Calculated properties

1. hydroxylated α-cristobalite SiO2(101) with 4.9 single silanols per nm², reaction O-AlMeCl* + H2O → O-AlCl(OH)* + CH4 (co-reactant's ligand exchange; following O-H* + AlMe2Cl → O-AlMeCl* + CH4; the grafted Al is bonded to one O and one OH of the surface), lateral cell area of 1.63 nm²: rev-vdW-DF2//r²SCAN+rVV10 (remark: r2SCAN+rVV10 missed its lab check on barriers) activation barrier (from the adsorbed state) 1.09 eV, transition-state energy (relative to the separated reactants) 0.07 eV, reverse barrier (from the adsorbed products) 1.58 eV